Compound & Space group & System & Theory & Remark & Result \\
\hline
InGaZnO4 in a low-density amorphous state at 5.53 g/cm³ & - & O atom (bonded to 2 Ga and 1 Zn; to 1 Ga and 3 Zn without the defect; 2.83 Å from the defect) at interstitial H (charge -1; as H on metal; nearest metals Ga at 1.5 Å, Ga at 2.7 Å, Ga at 2.8 Å, Ga at 3.2 Å and Zn at 3.3 Å) & r2SCAN meta-GGA & such values missed their lab check; a learned potential made the glass; usually not the lowest form at this charge; includes a lasting rearrangement of the glass & ¹⁷O C_Q 3.18 MHz; electric-field-gradient (EFG) asymmetry η 0.37 \\
(101) facet of SiO2 in the α-cristobalite phase capped with 4.9 F per nm² & - & Zr atom (in C9H17N2Zr; bonded to 2 N and 5 C, and to F of the surface) of reacted ZrCp(NMe2)3 (split into C9H17FN2Zr (with F from the slab, with no bond to the surface) and C2H6N (on Si)), coverage 0.61 per nm² & r2SCAN ΔSCF on r2SCAN+rVV10 geometries & its lab check passed, but had no case like this; its calibration, in a metal, may not carry over; other products may be lower; less sure for a transition metal in a compound & E_B(Zr 3d5/2) (adsorbate-free surface E_vac = 0, calibrated to one experimental line) 186.44 eV \\
wurtzite ZnO & - & substitutional arsenic impurity at the oxygen site (AsO), neutral, 1 unpaired electron & r2SCAN + T-matrix & not checked against measurements; leaves out scattering by the defect's spin or reorientation & lowest resonance frequency in phonon scattering from the phase shifts, including broad resonances 1.9 THz \\
one tungsten atom incorporated substitutionally on the titanium sublattice 4.5 Å beneath the C49-TiSi2(021) surface terminated by silicon & - & axes a < c < b & rev-vdW-DF2 & the real surface would probably be partly covered by its own adatoms & signed vertical distance of W above the clean slab's top atoms -4.45 Å; shift of W from its lattice site 0.05 Å; shortest W–Si distance 2.59 Å; net charge on tungsten (Bader partitioning) 0.18 e; maximum atomic displacement d_max in the host 0.05 Å \\
an extra Co atom in amorphous ZrO2 & - & mean over cells' lowest sites & HSE06 on r2SCAN geometries & not checked against measurements; a learned potential made the glass & (3+/2+) triple donor level above the valence band 1.32 eV; (2+/+) double donor level above the valence band 3.91 eV \\
ferromagnetic Ni(100) surface with one top-plane Ni atom replaced by F & - & F relaxes off the site & rev-vdW-DF2 & - & signed vertical distance of F above the clean slab's top atoms 1.20 Å; shift of F from its lattice site 2.27 Å; shortest F–Ni distance 2.02 Å; net charge on fluorine (Bader partitioning) -0.67 e; change in the total magnetic moment of the slab -0.4 Bohr magnetons; maximum atomic displacement d_max in the host 0.08 Å \\
amorphous In-Ga-Zn oxide (In:Ga:Zn = 1:2:1) & - & O atom (neighbours Ga at 1.83 Å (which has 4 O), Zn at 1.89 Å (4 O), In at 2.08 Å (5 O)), defect-free, quenched sample 6, 1 eV broadening, energy scale calibrated to ZnO's measured peak & r2SCAN with a full core hole & such values missed their lab check; a learned potential made the glass & O K-edge XANES onset energy at σ = 0.25 Mb 532.03 eV; absorption-weighted mean photon energy ⟨E⟩ at the O K edge from 528 to 548 eV 538.52 eV; photon energy of the 1st of 2 absorption maxima at the oxygen K edge 533.6 eV; E_peak (O K-edge XAS, 2nd of 2 peaks) 536.6 eV \\
rutile SnO2 & - & gallium-fluorine pair (GaSn–FO), charge +1, spin 1/2, about Cs symmetry, nucleus: Sn with 6 O at 2.05 to 2.10 Å, 4.71 Å from the atom with the most spin, mean of 2 alike & HSE06 hybrid DFT & the isotropic part lacks core polarization & a_iso(¹¹⁹Sn) 19.9 MHz; axial component b of the tin-119 hyperfine tensor (A∥ = A_iso + 2b) -1.25 MHz \\
polar orthorhombic (Pca21) ZrO2 with Nd on 6.25% of the cation sites and compensating vacancies on 1.56% of the O sites & - & (111) film at 0% biaxial strain, one quasi-random Zr30Nd2O63 cell, uniform polarization reversal with the polar and spacer layers swapping roles & r2SCAN+rVV10 & - & mean distance moved by the anions relative to the cations 0.515 Å; effective charge per anion over the polarization reversal path -1.97 e \\
the second transition state in the aqueous cleavage of the Si-O bond of Si(C6H5)(OH)2-OSiH3 (a cluster model of a low-k film or a silane's monolayer) by acid hydrolysis with H3O⁺ & - & 3 further explicit waters, etchant at 1 mol/L, associative path; at this point: Si-O breaks and H transfer & B3LYP-D4/C-PCM & - & length of the Si–O bond to the leaving group 2.097 Å; magnitude of the imaginary frequency ν‡ 494 cm^-1 \\
gas-phase reaction [AlMe2Et]2 → 2 AlMe2Et & - & - & ωB97M-V//PBE0-D3(BJ) & - & reaction free energy at 298 K and 1 bar 19 kJ mol⁻¹; reaction free energy at 500 K and 1 bar -27 kJ mol⁻¹; reaction free energy at 700 K and 1 bar -72 kJ mol⁻¹ \\
wurtzite GaN & P63mc & interstitial F next to interstitial F, charge -2, Cs symmetry, local vibrational mode: the highest of 3 found about its light atoms, shared by the defect's F and F, in a phonon gap & r2SCAN meta-GGA & - & mode kinetic energy fraction on one of the two defect F atoms 0.32; modal KE fraction on the other defect F 0.30; mode KE fraction on one nearby N 0.11; fraction of the mode's kinetic energy on a Ga atom 1.91 Å from the defect's F atom 0.10; angle of the mode eigenvector to the crystallographic c axis at one of the defect's two fluorine atoms 51 ° \\
Al on Hf's site near the interface of monoclinic HfO2(001) on amorphous SiO2 & - & 0.6 Å into the monoclinic HfO2 from interface 2, at a site bonded to 7 O & r2SCAN meta-GGA & one site in one model; shallow levels aren't counted & most stable charge state for E_F at the valence band maximum of monoclinic HfO2 0.00 e; charge state of lowest formation energy, Fermi level at the CBM of monoclinic HfO2 -1 e \\
Ge(111):H (1 H per top Ge) & - & etch step (*Ge)GeH3 + HF(g) + H2O(g) → *GeH + GeH3F(g) + H2O(g) (HF breaking the last Ge-Ge back bond, with H2O as the proton's relay), 1.25 nm² cell & transition-state theory on r2SCAN+rVV10 & this method missed its lab check on barriers & log10 of the rate constant in s⁻¹ for reaction from the adsorbed state at 25 °C -15.8; log10 of the rate constant in s⁻¹ for reaction from the adsorbed state at 250 °C -4.8; log10 of the rate constant in s⁻¹ for reaction from the adsorbed state at 600 °C 1.0 \\
hydroxylated monoclinic HfO2(-111), with 2.3 terminal OH, 2.3 bridging OH and 2.3 H2O per nm² & - & reaction O-H* + Sn(NMe2)4 → O-Sn(NMe2)3* + HNMe2 (first ligand exchange), 1.31 nm² cell & rev-vdW-DF2//r2SCAN+rVV10 & r2SCAN+rVV10 missed its lab check on barriers; a barrierless path may exist; the path ends above the lowest product, and the step's own rise may be far lower & overall reaction barrier, maximum energy rise from any state to a subsequent state, including product desorption 0.96 eV \\
α-Al2O3 & R-3c, rhombohedral & substitutional rhodium impurity at the aluminum site (RhAl), charge -3, spin 1/2, about C1 symmetry, nucleus: O with 3 Al at 1.78 to 1.88 Å, 2.56 Å from the atom with the most spin & HSE06 hybrid DFT & this charge is never the stable one & net p-electron spin within the atom's projector augmented-wave sphere 0.013 electrons \\
BiSbTe3 & P2/m, monoclinic & interstitial chromium atom (Cr_{i}), an ordered alloy & r2SCAN+rVV10 with HSE06 band edges & an unsure finite-size correction; a lower state may be missing; a charge may not be stable; this method missed its lab check on levels & ZPL energy for electron capture by the +2 charge state 0.37 eV; relaxation energy for electron capture in charge state +2 0.10 eV; classical energy barrier to non-radiative electron capture by the defect in charge state +2 0.18 eV \\
fluorine adatom layer on the RuAl(110) surface exposing both aluminum and ruthenium & - & 1.01 nm² cell & rev-vdW-DF2 & - & Φ at 1.0 adsorbates per nm² 4.98 eV; mean atoms-in-molecules (Bader) net charge per adsorbate at 1.0 per square nanometre -0.92 e; Φ at 3.9 adsorbates per nm² 5.16 eV; mean atoms-in-molecules (Bader) net charge per adsorbate at 3.9 per square nanometre -0.91 e; Φ at 5.9 adsorbates per nm² 5.22 eV; mean atoms-in-molecules (Bader) net charge per adsorbate at 5.9 per square nanometre -0.90 e \\
VAl3 & I4/mmm & D022 structure, in shear on (001) along [110], other stresses relaxed & r2SCAN meta-GGA & - & shear modulus G at small strain 116 GPa \\
a shorted capacitor of polar (Pca21) Hf0.5Zr0.5O2 (111) between Ir(111) electrodes & - & 6 cation planes thick, ordered alloy, fcc Ir strained to fit the film, abrupt single-domain model, polarization counted from cubic fluorite, with 1/2 O removed for each outermost cation at its top interface, polarized toward the top interface & PBEsol on r2SCAN+rVV10 geometries & not checked against measurements; includes any change in the interface's reconstruction & uncorrected oxygen removal energy at the stoichiometric interface with respect to O2 at 0 K 2.92 eV per O removed \\
monoclinic P21/c Hf0.5Zr0.5O2 with 6.25% cation-site Tb doping and 1.56% of O sites vacant for charge compensation & - & stress-free, one quasi-random Hf15Zr15Tb2O63 cell & DFT-LDA & not checked against measurements & E − E_Pca2_1 -31.0 meV per formula unit \\
a-In-Ga-O (cation ratio In:Ga = 3:1) & - & In atom (bonded to 5 O at 2.07 to 2.21 Å), defect-free, quenched sample 8 & HSE06 on r2SCAN geometries & such values missed their lab check, which had only other elements; a learned potential made the glass & C_Q(¹¹⁵In) 226 MHz \\
Hf0.5Zr0.5O2:(Ba,W) in the polar Pca2₁ phase, on 6.25% and 6.25% of cation sites respectively & - & stress-free, one quasi-random Hf14Zr14Ba2W2O64 cell, uniform polarization reversal with oxygen crossing the cation planes, through Pbcm & DFT (PBEsol) & the same calculation in r2SCAN+rVV10 missed its lab check; real films switch at far lower fields & homogeneous-switching coercive field from the path's steepest slope, forward 14.8 MV/cm; E_c,int from the path's maximum slope, backward direction 12.5 MV/cm \\
wurtzite AlN with Ca on 16.7% of the cation sites and Si on 16.7% of the cation sites & - & (0001) film at +3% biaxial strain, one quasi-random Al32Ca8Si8N48 cell, lowest unconstrained path found for polarization reversal in 48 formula units & DFT (PBEsol) & not checked against measurements & ΔE_sw (switching barrier) 54.8 meV per formula unit \\
a P vacancy near the interface of Al2O3 on In-terminated InP(001) & - & 2.0 Å into the InP from interface 1, the upper cation-terminated (001) face of InP against Al2O3, at a site bonded to 4 In & HSE06 hybrid DFT & one site in one model & total spin magnetization in charge state +1 0.00 Bohr magnetons; minimum In–In distance across the vacancy (q = +1) 2.87 Å \\
reaction HfCp2N* → HfCp2* + N* on Hf/N-terminated HfN(100) & - & - & harmonic transition-state theory on optB88-vdW//rev-vdW-DF2 & the same calculation in rev-vdW-DF2 missed its lab check on barriers; the barrier may be far too high, as the path may not begin at the reactant's lowest pose & 300 °C reverse rate constant per site at unit coverages, log10(k/s⁻¹) 8.8 \\
a-InGaZnO (In:Ga:Zn = 1:3:6) & - & Zn atom (bonded to 4 O at 1.91 to 2.33 Å), defect-free, quenched sample 7 & r2SCAN meta-GGA & such values missed their lab check; a learned potential made the glass & C_Q (e²qQ/h) of ⁶⁷Zn 33.1 MHz; electric-field-gradient (EFG) asymmetry η 0.47 \\
gas-phase ligand exchange Rh(C2H4)2(acac) + Si2H6 → RhH(C2H4)2 + CH3C(O)CHC(CH3)OSiH2SiH3 & - & acac: acetylacetonate & ωB97X-D3(BJ) & - & activation entropy at 298 K and 1 bar relative to the separated reactants on the singlet surface -164.1 J/(mol K); ΔZPVE from the separated reactants to the singlet TS 5.4 kJ mol⁻¹ \\
the reaction CH3* → CH2* + H* on Si/Ti-terminated Ti5Si3(0001) & - & - & RPBE//rev-vdW-DF2 & not checked against measurements; the program warned about an electronic state & reaction energy with each species adsorbed separately -0.45 eV \\
bulk solid phase of MgF2 & P42/mnm & etch reaction MgF2(s) + 2 Hdmae(g) → Mg(dmae)2(g) + 2 HF(g) (dmae = 2-dimethylaminoethoxide) & r2SCAN+rVV10 & - & total reaction energy per atom removed 4.20 eV \\
a-InGaZnO (In:Ga:Zn = 2:1:2) & - & Ga atom (bonded to 4 O; to 5 O without the defect; 2.03 Å from the defect) at an O vacancy (charge +2; the missing O was bonded to 2 In and 1 Ga; nearest metals Ga at 2.0 Å, In at 2.2 Å, In at 2.5 Å, Ga at 3.3 Å and Zn at 3.6 Å) & r2SCAN meta-GGA & not checked against measurements; a learned potential made the glass; includes a lasting rearrangement of the glass; without the cell's charged background, about 0.2 eV higher per unit of positive charge; with the core hole its sign may differ & Ga 1s binding energy shift in the initial-state approximation, relative to the Ga mean in the pristine film -0.07 eV; initial-state gallium 1s core-electron binding energy minus that of the same atom without the defect 0.28 eV \\
ordered Hf0.5Zr0.5O2 & Pc, monoclinic & scandium-scandium pair (ScHf–ScHf), polar orthorhombic phase, Hf and Zr in alternate (001) planes, charge -1, spin 1/2, about C1 symmetry, nucleus: Sc with 7 O at 2.11 to 2.31 Å, part of the defect, 2.15 Å from the atom with the most spin & PBEsol on HSE06 geometries & transition-metal guests' couplings missed their lab check; this charge is never the stable one & scandium-45 isotropic hyperfine constant -11.7 MHz; b(⁴⁵Sc) (where A_∥ = a + 2b) -0.26 MHz \\